Simulation summary

Q: What does HSEsol give for Co3Si in P63/mmc?
A: The density of states N(E) averaged over approximately EF ± 0.4 eV is 0.504 states/eV per atom.

Q: What does r2SCAN+D3(BJ) give for V substituting for Hf (site 1 of 2) in TiHf2TaSe8 in P2/m (1 in 4)?
A: The density of states N(E) averaged over approximately EF ± 0.4 eV is 0.412 states/eV per atom, the spin polarisation in the vicinity of the Fermi level is 29.82 %, the M_tot per cell is 1.825 Bohr magnetons and the largest on-site spin moment is 1.639 Bohr magnetons.

Task: estimate the SG4 result for Ni4RhW in F-43m, #216.
Answer: density of states N(E) averaged over approximately EF ± 0.4 eV 1.067 states/eV per atom

Q: What does DFT (r2SCAN) give for a Hf_Ti center (next to 3 C) in Al2Ti5C2N in R-3m, #166 (substitution level 1/20)?
A: The density of states N(E) averaged over approximately EF ± 0.4 eV is 0.371 states/eV per atom.

Task: estimate the HSEsol result for a Ge_Sn center in Sn3Ti5 in P63/mcm, #193 (substitution level 1/12).
Answer: density of states N(E) averaged over approximately EF ± 0.4 eV 0.494 states/eV per atom

Q: What does hybrid DFT (HSE06) give for a Zn_In center (9-fold site) in InAgNi2 in P-6m2, #187 (substitution level 1/9)?
A: The density of states N(E) averaged over approximately EF ± 0.4 eV is 0.466 states/eV per atom.

Task: estimate the optB88-vdW result for Ca2Pt3PdZn4 in C222.
Answer: density of states N(E) averaged over approximately EF ± 0.4 eV 0.299 states/eV per atom

Task: estimate the hybrid DFT (HSE06) result for a v_Si^0 center (next to 4 Hf, 4 Si and 1 Ti) in NbTiHfSi6 in Cm, #8 (periodic cell with 36 atoms).
Answer: density of states N(E) averaged over approximately EF ± 0.4 eV 0.439 states/eV per atom

Task: estimate the PBEsol+SOC result for SnAlV6 in Pm-3, #200.
Answer: density of states N(E) averaged over approximately EF ± 0.4 eV 1.396 states/eV per atom, largest on-site spin moment 0.168 Bohr magnetons and largest orbital moment magnitude on any atom 0.002 Bohr magnetons

Q: What does HISS give for a neutral Nb vacancy in Nb2Co3Cu in R-3m (24-atom cell)?
A: The density of states N(E) averaged over approximately EF ± 0.4 eV is 0.424 states/eV per atom, the spin polarisation in the vicinity of the Fermi level is 5.40 %, the M_tot per cell is 25.39 Bohr magnetons and the largest on-site spin moment is 2.094 Bohr magnetons.

Task: estimate the GFN1-xTB (tight binding) result for Ge5Si2C in Cmm2, #35.
Answer: density of states N(E) averaged over approximately EF ± 0.4 eV 0.250 states/eV per atom

Q: What does DFT (LDA) give for Ni7PtGe8 in Cm, #8?
A: The density of states N(E) averaged over approximately EF ± 0.4 eV is 0.335 states/eV per atom.

Task: estimate the DFT (r2SCAN) result for Zn substituting for Al in ScFe2Al4 in I4/mmm (1 in 16).
Answer: density of states N(E) averaged over approximately EF ± 0.4 eV 0.526 states/eV per atom, spin polarisation in the vicinity of the Fermi level -14.32 %, M_tot per cell 17 Bohr magnetons and largest on-site spin moment 2.389 Bohr magnetons

Task: estimate the HISS result for IrTiGe in P-6m2, #187.
Answer: density of states N(E) averaged over approximately EF ± 0.4 eV 0.442 states/eV per atom

Q: What does AM05 give for Cu3Au-type Ir3Hf (remark: doubtful)?
A: The density of states N(E) averaged over approximately EF ± 0.4 eV is 0.696 states/eV per atom.

Q: What does DFT (PBEsol) give for a H_i^0 center in Zr4C3P in P63/mmc, #194 (periodic cell with 48 atoms)?
A: The density of states N(E) averaged over approximately EF ± 0.4 eV is 0.227 states/eV per atom.

Task: estimate the DFT (PBEsol) result for Cu11NiLa in P-1, #2.
Answer: density of states N(E) averaged over approximately EF ± 0.4 eV 0.375 states/eV per atom

Q: What does r2SCAN+rVV10 give for Al15Fe9O32 in C2/m, #12 (remark: not the ground state)?
A: The density of states N(E) averaged over approximately EF ± 0.4 eV is 0.209 states/eV per atom, the spin polarisation in the vicinity of the Fermi level is -99.99 % and the largest on-site spin moment is 3.647 Bohr magnetons.

Task: estimate the hybrid DFT (HSE06) result for an As_Si center (next to 4 Ge, 5 Si, 3 Ta and 2 Ti) in ordered TiTaGe1.5Si2.5 in C2, #5 (substitution level 1/10).
Answer: density of states N(E) averaged over approximately EF ± 0.4 eV 0.274 states/eV per atom

Task: estimate the DFT (r2SCAN) result for a Sn_Si center in Y5Si3 in P63/mcm, #193 (substitution level 1/12).
Answer: density of states N(E) averaged over approximately EF ± 0.4 eV 0.565 states/eV per atom

Task: estimate the DFT (PBEsol) result for a v_Ti^0 center (site 1 of 2) in Ti3NTe in Cmcm, #63 (periodic cell with 30 atoms).
Answer: density of states N(E) averaged over approximately EF ± 0.4 eV 0.705 states/eV per atom

Q: What does DFT (PBEsol) give for a Zn_Si center in Sc3SiTe2 in C2/m, #12 (substitution level 1/6)?
A: The density of states N(E) averaged over approximately EF ± 0.4 eV is 0.451 states/eV per atom.

Task: estimate the r2SCAN+D3(BJ)-ATM result for a Hf_Zr center (next to 1 B and 5 N) in Zr5BN4 in I4/m, #87 (substitution level 1/15).
Answer: density of states N(E) averaged over approximately EF ± 0.4 eV 0.264 states/eV per atom

Task: estimate the r2SCAN-L result for MoTi2P2 in P4/mbm, #127.
Answer: density of states N(E) averaged over approximately EF ± 0.4 eV 0.611 states/eV per atom

Task: estimate the DFT (r2SCAN) result for a Te_Cl center in NbCs2ClI5 in I4mm, #107 (substitution level 1/4).
Answer: density of states N(E) averaged over approximately EF ± 0.4 eV 0.675 states/eV per atom

Q: What does DFT (PBEsol) give for a neutral Y-on-Sn antisite in YAlSn2 in P4/mmm (32-atom cell)?
A: The density of states N(E) averaged over approximately EF ± 0.4 eV is 0.500 states/eV per atom.

Q: What does DFT (LDA) give for Nb2PdS6 in C2/m, #12?
A: The density of states N(E) averaged over approximately EF ± 0.4 eV is 0.180 states/eV per atom.

Task: estimate the DFT (r2SCAN) result for Cu substituting for Co in ZrCoZn4 in Pmma (12.5% Cu).
Answer: density of states N(E) averaged over approximately EF ± 0.4 eV 0.469 states/eV per atom

Task: estimate the BEEF-vdW result for V2Nb3C2N3 in P3m1, #156.
Answer: density of states N(E) averaged over approximately EF ± 0.4 eV 0.537 states/eV per atom

Q: What does DFT (r2SCAN) give for a neutral Co-on-Pt antisite in CoPtNi2Al4 in I4/mmm (32-atom cell)?
A: The density of states N(E) averaged over approximately EF ± 0.4 eV is 0.338 states/eV per atom, the spin polarisation in the vicinity of the Fermi level is -6.83 %, the M_tot per cell is 7.527 Bohr magnetons and the largest on-site spin moment is 1.370 Bohr magnetons.

Q: What does DFT (r2SCAN) give for Ga4Ni3CoPt4 in P-1, #2?
A: The density of states N(E) averaged over approximately EF ± 0.4 eV is 0.425 states/eV per atom, the spin polarisation in the vicinity of the Fermi level is -16.77 %, the largest on-site spin moment is 1.827 Bohr magnetons and the energy of mixing ΔE_mix (reference states: PtNiGa and PtCoGa, both in space group C2/m) is -3.240 meV/atom.

Task: estimate the hybrid DFT (HSE06) result for Zr7As4 in P-1, #2.
Answer: density of states N(E) averaged over approximately EF ± 0.4 eV 0.504 states/eV per atom